DFT results

| compound | case | theory | remark | Bader charge on Ru in the ground state [e] | net Bader charge of the core-ionized ruthenium atom, core-hole charge included [e] |
|---|---|---|---|---|---|
| pristine RuAl (110) facet | surface Ru atom (bonded to H, 6 Al and 4 Ru; level with the adsorbate-free surface's top heavy atom) beside reacted SiMe3(NHSiMe3) (split into C5H16NSi2 (on Ru) and CH3 (on Ru)), at a coverage of 1.00/nm² | r2SCAN on r2SCAN+rVV10 geometries | other products may be lower | -1.78 | -1.60 |
| Ru(0001) slab with an ordered (2×2) overlayer of O adatoms in threefold hcp positions (¼ monolayer) | surface Ru atom (bonded to O and 9 Ru, and to Cl of the adsorbate; 1.1 Å below the adsorbate-free surface's top heavy atom; one of 2 alike) beside intact adsorbed MoOCl4, at a coverage of 0.99/nm² | r2SCAN on r2SCAN+rVV10 geometries | at best metastable, as a reacted form is lower | 0.34 | 0.01 |